{"formula": "tetragonal Cu2Na3F5 (110)", "sg": "I4/mmm", "case": "7.1 Å thin film", "xc": "PBE+U+D3(BJ)", "remark": "doubtful: it includes the strain energy of another functional's geometry", "surface energy per unit area [J/m²]": 0.55}
{"formula": "cubic LiAu3 (111)", "sg": "Pm-3m", "case": "6.9 Å thin film", "xc": "DFT (PBEsol)", "surface energy per unit area [J/m²]": 1.00}
{"formula": "rhombohedral HgMgSe2 (11-20)", "sg": "R3m", "case": "8.6 Å thin film", "xc": "r2SCAN meta-GGA", "surface energy per unit area [J/m²]": 0.34}
{"formula": "monoclinic CuAl (100)", "sg": "C2/m", "case": "12.9 Å thin film", "xc": "DFT-LDA", "remark": "doubtful: it includes the strain energy of another functional's geometry", "surface energy per unit area [J/m²]": 1.19}